Simulation summary

Sr₃Fe₂O₅Br₂ (I4/mmm), Cd atom occupying a Fe lattice site (Cd_Fe), site fraction 1/4 / r2SCAN+rVV10 (remark: not the ground state; doubtful) / density of states within about 0.4 eV of the Fermi level 0.064 states/eV per atom / spin polarisation near the Fermi level 18.07 %